Computed values

[optB88-vdW//rev-vdW-DF2] reaction Ru(cymene)(tmm)* + O* → Ru(CH2C(CH)CH2)(cymene)* + OH* on Ru(0001), cymene: p-cymene, tmm: trimethylenemethane (remark: the same calculation in rev-vdW-DF2 missed its lab check): activation energy Ea (reference: reactants adsorbed separately) = 1.22 eV
[r2SCAN+rVV10//rev-vdW-DF2] reaction Mo(N(CH3)2)* + O* → Mo(CH3NCH2)* + OH* on Mo(110) (remark: the same calculation in rev-vdW-DF2 missed its lab check): activation energy Ea (reference: reactants adsorbed separately) = 1.49 eV
[r2SCAN+rVV10//rev-vdW-DF2] Langmuir–Hinshelwood step cyclo[CCCHCHCHCH](a) + O(a) → cyclo[CCCCHCHCH](a) + OH(a) over Rh(211) (remark: the same calculation in rev-vdW-DF2 missed its lab check; the slab's lower magnetic state isn't used): activation energy Ea (reference: reactants adsorbed separately) = 1.66 eV
[RPBE//rev-vdW-DF2] RuSi(110) surface process RuF5* + SiCl3* → RuF4* + SiCl3F* (CsCl-type crystal, terminated by Ru and Si atoms) (remark: only an estimate, as no saddle converged; further bonds break past the saddle): activation energy Ea (reference: reactants adsorbed separately) = 1.80 eV
[RPBE//rev-vdW-DF2] the reaction Ti(C2H5)CpCl2* + H* → TiCpCl2* + C2H6* on Al-terminated Al3Ti(110) (remark: a bond is so stretched that an adsorbate may be little more than its pieces; the barrier may be far too high, as the path may not begin at the reactant's lowest pose; the path may not begin at the reactant's pose): activation energy Ea (reference: reactants adsorbed separately) = 0.59 eV
[rev-vdW-DF2] the reaction Al(CH3CH(CH2)CH3)3* + TiF4* → Al(CH3CH(CH2)CH3)3F* + TiF3* on Al-terminated γ-TiAl(110) (remark: this method missed its lab check; a lower path, on which other bonds change too, may exist; a much lower path may exist; further bonds break past the saddle): activation energy Ea (reference: reactants adsorbed separately) = 2.15 eV
[optB88-vdW//rev-vdW-DF2] reaction Ti(CH3)Cl3* + H* → Ti(CH3)Cl2* + HCl* on Si-terminated C54-TiSi2(111) (remark: the same calculation in rev-vdW-DF2 missed its lab check): activation energy Ea (reference: reactants adsorbed separately) = 1.58 eV
[optB88-vdW//rev-vdW-DF2] surface step TaBr5* + AlH2* → TaBr4* + AlH2Br* on the aluminum-terminated (110) face of Al3Ta (remark: the same calculation in rev-vdW-DF2 missed its lab check; only an estimate, as no saddle converged; the top lies below the separated reactants or products): activation energy Ea (reference: reactants adsorbed separately) = -0.02 eV
[optB88-vdW//rev-vdW-DF2] reaction RuF5* + Al* → RuF4* + AlF* on Al-terminated RuAl(100) (remark: the same calculation in rev-vdW-DF2 missed its lab check; the saddle is only one stage's, and another may be higher; DFT didn't follow the whole path): activation energy Ea (reference: reactants adsorbed separately) = 0.28 eV
[RPBE//rev-vdW-DF2] reaction Ir(chd)* + O* → Ir* + cyclo[CH(O)CHCH2CH2CHCH]* on Ir(211), chd: 1,3-cyclohexadiene (remark: the barrier may be far too high, as the path may not begin at the reactant's lowest pose): activation energy Ea (reference: reactants adsorbed separately) = 3.65 eV
[rev-vdW-DF2] CH3OH + F → CH3O + HF reaction with all species adsorbed on W(110) (remark: this method missed its lab check; a lower minimum lies just before the saddle): activation energy Ea (reference: reactants adsorbed separately) = 0.43 eV
[optB88-vdW//rev-vdW-DF2] the reaction CH3NC* + O* → CH2NC* + OH* on Co(0001) (remark: the same calculation in rev-vdW-DF2 missed its lab check): activation energy Ea (reference: reactants adsorbed separately) = 1.23 eV